DFT results

We ran r²SCAN+rVV10 on polar orthorhombic (Pca21) Hf0.5Zr0.5O2 with La on 6.25% of the cation sites and F on 3.12% of the anion sites (stress-free, one quasi-random Hf15Zr15La2O62F2 cell, uniform polarization reversal with oxygen crossing the cation planes, through Pbcm) (remark: not checked against measurements) and found that its energy barrier for polarization reversal is 147.7 meV per formula unit, its energy difference between the reversed and initial states at fixed dopant positions is 7.4 meV per formula unit and its ½ΔP on switching, c-axis component is 66.6 μC cm⁻².
We ran PBEsol on the β-Ga2O3 (112) twin boundary (remark: not checked against measurements) and found that its EGB is 1.293 J/m^2.
When the bcc V(110)/fcc Rh(111) interface (stack given from the bottom up, maximum strain 2.5%, parallel close-packed rows) is calculated with r²SCAN + Landauer transport (remark: this method missed its lab check; an idealized interface; may not be converged; its magnetic state is unsure), the area-specific resistance is 1.37 fΩ m², the electron reflection coefficient R (mean), bottom V side incidence is 64.5 %, the mean electron reflection probability for incidence from the upper Rh is 76.7 % and the ballistic Landauer conductance per unit area is 0.5151 ×10¹⁵ S/m².
We ran PBEsol on wurtzite GaN with 8.33% In on the cation sublattice ((0001) epitaxial film, +2% biaxial strain, alloy modeled by one Ga44In4N48 SQS) (remark: not checked against measurements) and found that its c-axis longitudinal speed of sound under open-circuit conditions is 7.44 km/s.
We ran r²SCAN+rVV10 on H adatom on clean NiAl(110) (1.08 adsorbates per nm²) and found that its q_ads (Bader, net) is -0.45 e, its work function change upon adsorption is -0.06 eV and its adsorbate magnetic moment, Hirshfeld spin analysis, magnitude is 0.00 μ_B.
We ran optB88-vdW//rev-vdW-DF2 on HCHO adsorbed on N/Ti-terminated TiN(100) (remark: the same calculation in rev-vdW-DF2 missed its lab check) and found that its binding energy to the surface (negative if bound) is -1.40 eV and its reaction energy to form it from the gases CH4, H2O and H2 is 0.86 eV.
When gaseous MoO2Cl(OiPr) (name: chloro(isopropoxo)dioxomolybdenum) is calculated with B2GP-PLYP-D3(BJ)//ωB97X-D3(BJ) (remark: not checked against measurements), the vertical first electron affinity is 0.55 eV, the AEA is 1.61 eV and the anion vertical electron detachment energy (VEDE) is 2.15 eV.
We ran transition-state theory on HSE06-D3(BJ)//r²SCAN+rVV10 on the reaction Si3H8(g) → Si2H5* + SiH3* (dissociative adsorption) at two top atoms that surface each other across a trough (bare Si and bare Si) on H-terminated Si(110) except at the reaction site (A = 1.25 nm² per surface cell) (remark: r2SCAN+rVV10 missed its lab check on barriers) and found that its log₁₀ of the first-order rate constant for reaction from the adsorbed state, in s⁻¹, at 400 °C is 9.2, its log₁₀ of the first-order rate constant for reaction from the adsorbed state, in s⁻¹, at 600 °C is 10.1, its log₁₀ of the first-order rate constant for reaction from the adsorbed state, in s⁻¹, at 800 °C is 10.6 and its log₁₀ of the first-order rate constant for reaction from the adsorbed state, in s⁻¹, at 1000 °C is 11.0.
We ran CCSD(T)//ωB97X-D3(BJ) on gaseous CHClI (name: chloroiodomethyl radical) and found that its ionization energy (adiabatic) is 7.97 eV.
We ran HSE06 on r²SCAN geometries on a Ga atom (bonded to 4 O at 1.81 to 1.88 Å) (the higher in coupling of 2 such) in amorphous In-Ga-Zn oxide (In:Ga:Zn = 3:1:2) (defect-free, quenched sample 4) (remark: such values missed their lab check; a learned potential made the glass) and found that its ⁷¹Ga NMR quadrupolar coupling parameter C_Q is 19.3 MHz.
We ran RPBE on the Ru vacancy on Si-terminated CsCl-type RuSi(111) (ideal cut, lowest-energy termination) (remark: not checked against measurements; this ideal face wouldn't be stable in equilibrium) and found that its 300 °C effective formation energy referred to the bulk crystal at stoichiometry is 0.42 eV.
When the gas-phase dissociative ionization e⁻ + Ru(dmbd)(CO)3 → Ru(dmbd)(CO)2⁺ + CO + 2 e⁻ (dmbd: 2,3-dimethylbutadiene) is calculated with PBE0-D3(BJ)//ωB97X-D3(BJ) (remark: not checked against measurements), the Eth (thermochemical, 0 K) is 8.72 eV.
We ran LDA on tetragonal (P42/nmc) ZrO2 (clamped to the polar phase's (001) plane at +1% biaxial strain, in its own lowest orientation) (remark: not checked against measurements) and found that its mean optical dielectric constant is 5.52.
When the full screw dislocation in GaAs in F-43m (Burgers vector 1/2⟨110⟩, line along ⟨110⟩, core structure: shuffle set, in the middle of a six-membered ring, dipole array with cores 20 Å apart) is calculated with dielectric-dependent r²SCAN hybrid on r²SCAN geometries (remark: the same calculation in HSE06 missed its lab check), the topmost filled level measured from the top of the bulk valence band, at a bulk gap of 1.37 eV is 0.18 eV and the E_LUMO − E_VBM(bulk) (bulk Eg = 1.37 eV) is 1.07 eV.
We ran ωB97M-V/SMD//B3LYP-D4 with no outer waters on Nb(C6H5O7)(OH)3⁻ (aq) (distorted octahedral, singlet, ligand bound by 1 alcohol O and 2 carboxyl O, protonated at carboxyl O; ligand, in any protonation state: citrate) and found that its IAO-derived charge on the niobium atom is 1.89 e, its intrinsic atomic orbital charge on the citrate ligand is -1.84 e, its mean partial charge per coordinated hydroxide in the intrinsic atomic orbital basis is -0.35 e and its IAO partial charge of the most positively charged hydrogen atom is 0.421 e.
We ran r²SCAN-D4//ωB97X-D3(BJ) on the gas-phase dissociative electron attachment e⁻ + Sn(tBu)(NMe2)3 → Sn(NMe2)3 + tBu⁻ (remark: not checked against measurements) and found that its Eth (thermochemical, 0 K) is 1.90 eV.
We ran rev-vdW-DF2 on N diffusion into the Ir(111) surface (θ_N = 1.7 atoms/nm², lowest surface minimum → lowest subsurface minimum ≤ 2.15 Å deep) and found that its overall electronic energy barrier (w/o ZPVE) is 2.06 eV, its ZPE(TS) − ZPE(IS) is 0 eV and its pre-exponential factor k0 of the rate coefficient at 300 °C is 5.9e+12 s⁻¹.
When one CO2 molecule in Si32P4O74 model of phosphosilicate glass with one phosphorus atom per eight silicon atoms (most stable site in a single supercell, center 2.64 Å from the nearest unperturbed host atom, shortest guest–host distance d(C–O) = 2.68 Å, static) is calculated with r²SCAN+rVV10 (remark: the glass is a bond-switching model), the 7th highest harmonic frequency of the guest (host atoms fixed) is 130 cm-1, the 8th highest harmonic frequency of the guest (host atoms fixed) is 110 cm-1 and the 9th highest harmonic frequency of the guest (host atoms fixed) is 60 cm-1.
When the gas-phase dissociative electron attachment e⁻ + MgH(NEtMe) → Mg(NEtMe)⁻ + H is calculated with ωB97M-V//ωB97X-D3(BJ) (remark: not checked against measurements), the Eth (thermochemical, 0 K) is 1.94 eV.
When Sn migration by the vacancy mechanism in Rh in Fm-3m (path: the lowest for long-range travel, on Rh's site, paired with a vacancy of Rh) is calculated with r²SCAN, the activation energy for migration is 2.04 eV.
When an O atom (in CH3O3S; bonded to S; accepting 2 H bonds from O) of the adsorbed product of the step OH* + MeSO3H → O3SMe* + H2O on α-cristobalite SiO2(101) with 4.9 single silanols per nm² (coverage 0.61 per nm²) is calculated with r²SCAN ΔSCF on r²SCAN+rVV10 geometries (remark: its lab check passed, but had no case like this; the product may have lower forms), the O 1s core-electron binding energy (CEBE) from the adsorbate-free substrate's vacuum level on a scale anchored to one measured line is 538.39 eV, the binding energy offset of the oxygen 1s photoemission peak from the substrate's own peak is 0.42 eV, the initial-state contribution to the O 1s core-level shift relative to the substrate peak is 0.45 eV and the final-state contribution to the O 1s core-level shift relative to the substrate peak is -0.03 eV.
When the point defect N(i) in 4H-SiC (total magnetic moment 1 μB for q = 0 and 0 μB for q = -1, metastable configuration at q = -1) is calculated with HISS (remark: from an extrapolated curve; such barriers missed their lab check, and real ones can be far lower), the classical barrier for hole capture at charge state -1 (configuration-coordinate diagram) is 0.97 eV.
We ran rev-vdW-DF2 on an ordered monolayer of the thiol C6H6S (R-SH → RS* + H*, R = phenyl, H* on a surface anion) on clean α-Al2O3(0001) surface (packing density 3.41 molecules/nm², 2 per supercell) (remark: this kind of calculation missed its lab check; such changes were mostly too negative) and found that its ΔWF upon coating (vacuum-level offset, band bending not included) is -0.01 eV.
When an O atom (bonded to 1 In and 3 Zn; 3.58 Å from the defect) at interstitial H (charge +1; as a hydroxyl; nearest metals Zn at 2.5 Å, Zn at 2.5 Å, Zn at 2.6 Å, Zn at 2.6 Å and Zn at 2.6 Å) in amorphous InZnO_x (In/Zn = 1/3) is calculated with r²SCAN (remark: not checked against measurements; a learned potential made the glass; includes a lasting rearrangement of the glass; without the cell's charged background, about 0.2 eV higher per unit of positive charge; with the core hole its sign may differ), the O 1s binding energy shift in the initial-state approximation, relative to the O mean in the pristine film is 0.21 eV and the O 1s BE shift (initial state only, same atom, defective minus pristine) is -0.23 eV.